At the r2SCAN level, Mn-for-Al substitution at the coincidence-site-lattice interface of θ-CuAl2(001) (Al-terminated) and α-quartz SiO2(0001) (O-terminated) (most stable site, one solute atom per 1.08 nm², matched at 3:5 surface cells, rotated by 15°, SiO2 strained by 3.5% and -0.4%) (remark: an idealized interface, with no sites tried inside the SiO2; the partner has distorted) shows a minimum Mn-Cu distance from the solute of 2.60 Å, a minimum Mn-Al distance from the solute of 2.73 Å, a Hirshfeld magnetic moment of the Mn solute of 3.78 μ_B and a V_Voronoi of the Mn solute of 15.7 Å3.